First-principles data

BEEF-vdW predicts that Mn substituting for Ru in MgLa4Ru (F-43m) (1 in 4) (remark: doubtful: it includes the strain energy of another functional's geometry) has an energy of substitution of 1.59 eV.
PBEsol gives a (010) film of Cs2HOCl (about 9 Å thick (on the ordered crystal's own axes), with Tl for the outermost Cs) a thickness excluding van der Waals radii of 8.582 Å and a shortest interatomic distance between a substituted site and the remainder of the film of 2.524 Å.
PBEsol predicts that Nb3ON2 (P4/mmm, No. 123) has a density of states within about 0.4 eV of the Fermi energy of 0.486 states/eV per atom.
r²SCAN gives a neutral H interstitial in K2RuO2F4 (C2/m) (36-atom cell, from the pure elements) a formation energy of -1.14 eV.
TM predicts that the (11-20) surface of BaPdAs (P-6m2) (10.8 Å film) has a workfunction of 3.30 eV.
LDA gives Al3BNAs3 (P1, No. 1) a density of states within about 0.4 eV of the Fermi energy of 0.079 states/eV per atom.
r²SCAN gives a selenium dopant on a sulfur site (site 2 of 3) in wurtzite-stannite Cu2ZnGeS4 (substitution level 1/16) an energy of substitution of 0.40 eV.
OFR2 gives a neutral aluminum monovacancy (next to 4 Al, 4 Ir and 4 Pt) in IrPt2Al3 (I4/mmm, No. 139) (24-atom cell, chemical potentials of the pure elements) (remark: doubtful: it includes the strain energy of another functional's geometry) a formation energy of 1.89 eV.
RS-DDH gives a strontium dopant on a niobium site in cation-ordered rocksalt Li3NbO4 (substitution level 1/4) (remark: doubtful) a calculated largest spacing between adjacent energy levels near the Fermi level of 3.763 eV.
optB88-vdW predicts that Co2PtNiCu4 (P3m1, No. 156) has a net magnetization of 0.42 Bohr magnetons per atom.
PBEsol predicts that Pb4Se3Te (I4/mmm, No. 139) has a calculated E_LUMO − E_HOMO of 0.024 eV.
r2SCAN+rVV10+SOC gives a neutral germanium monovacancy (next to 2 Si and 2 Sn) in Sn5Ge4Si3 (Pm, No. 6) (24-atom cell, chemical potentials of the pure elements) (remark: doubtful: it includes the strain energy of another functional's geometry) a formation energy of 1.54 eV.